Calculated properties

cubic Mo (Im-3m), pair of N atoms occupying interstitial sites, 108-atom host supercell / r2SCAN (remark: not checked against measurements; the interaction reaches far, so further shells and periodic images may matter; only an order of magnitude, with no vibrational entropy) / log10 of the equilibrium association constant K = [XY]/([X][Y]) in dilute solution at 100 °C (pair and free-solute concentrations per host atom) 5.0 / log10 of the equilibrium association constant K = [XY]/([X][Y]) in dilute solution at 400 °C (pair and free-solute concentrations per host atom) 3.1